Calculated properties

We ran DD-PBE0 on HSE06 geometries on a vanadium-for-Ti substitution in tetragonal STO (I4/mcm, tetragonal) (charge 0, spin 1/2, about C1 symmetry, nucleus: Ti with 6 O at 1.87 to 2.05 Å, 3.87 Å from the atom with the most spin, mean of 2 alike) (remark: not checked against measurements; some of the distortion may be the host's own) and found that its ⁴⁷Ti quadrupolar coupling constant is 3.80 MHz.